Simulation summary

- YScSi$_2$O$_7$ in C2/m, substitutionally disordered alloy: r²SCAN mean atomic volume 12.2 Å3/atom
- AuSn in Cmcm, neutral Sn vacancy, Sn-rich: r²SCAN energy of formation with atoms fixed at their unrelaxed positions 0.88 eV